Calculations on S_Cu at the Al-terminated θ-CuAl2(001)/O-terminated α-quartz SiO2(0001) coincidence interface (substituting on the most compressed Cu site, one solute atom per 1.08 nm², matched at 3:5 surface cells, rotated by 15°, SiO2 strained by 3.5% and -0.4%) with r2SCAN meta-GGA (remark: not checked against measurements; an idealized interface, with no sites tried inside the SiO2; the partner has distorted) yield a segregation energy from its most stable form, off the lattice sites beside an empty Cu site, in bulk CuAl2 (negative if bound) of -0.37 eV.